- H2O adsorbed on Ru(0001) precovered with 1.9 (Cp) per nm², 1.59 nm² cell: RPBE//rev-vdW-DF2 (remark: the same calculation in rev-vdW-DF2 missed its lab check on clean surfaces) Ead (negative = bound) 0.02 eV
- Mo((CH3)3CN)2(N(CH3)2)2 adsorbed on Mo(321) precovered with 7.8 H per nm², 1.67 nm² cell: r2SCAN+rVV10//rev-vdW-DF2 (remark: the same calculation in rev-vdW-DF2 missed its lab check on clean surfaces) Ead (negative = bound) -4.73 eV